DFT-PBEsol predicts that a neutral B vacancy (site 2 of 2) in Rh₆B₂Sn₃Bi₂ [P6̄2m] (26-atom cell) has a DOS within ~0.4 eV of EF of 0.418 states/eV per atom.
DFT-HSE06 gives Au at the Hg position in Ag₂HgGeS₂Se₂ [C2] (1 in 4) a calculated widest gap in the density of states around EF of 0.623 eV and a calculated occupied-unoccupied gap of 0.000 eV.
DFT-r2SCAN gives As at the P position (next to 4 Cu and 3 Zr) in Zr₂Cu₂P₃ (zirconium copper phosphide) [P1̄] (1 in 12) a substitution energy E_sub of 0.6 eV.
DFT (LDA) predicts that a 2D sheet of VCdI₄ (vanadium cadmium iodide) [C2/m] (1 layer) (remark: doubtful: it includes the strain energy of another functional's geometry) has a formation energy from the elements of -0.8 eV atom⁻¹.